{"formula": "LaPd2As2", "sg": "I4/mmm", "case": "-1% (001) biaxial strain", "xc": "DFT (LDA)", "min. optical phonon freq. at Γ (imag. as negative) [cm-1]": 49.33}
{"formula": "NbW3Se8", "sg": "Imm2", "case": "+2% biaxial strain in the (010) plane, other dimensions held", "xc": "DFT (LDA)", "remark": "doubtful", "density of states within about 0.4 eV of the Fermi energy [states/eV per atom]": 0.258}
{"formula": "AuCl", "sg": "I4/mmm", "xc": "optB88-vdW", "density of states within about 0.2 eV of the Fermi energy [states/eV per atom]": 0.355, "Fermi-surface average of vF [10⁵ m/s]": 5.575}
{"formula": "NbMo2", "sg": "P-3m1", "case": "+3.6% biaxial strain in the (0001) plane, other dimensions held", "xc": "DFT-r2SCAN", "density of states within about 0.2 eV of the Fermi energy [states/eV per atom]": 0.541, "Fermi-surface average of vF [10⁵ m/s]": 7.154, "energy relative to the unstrained structure [meV/atom]": 61.84, "mean in-plane normal stress in the tension-positive convention [GPa]": 15.90}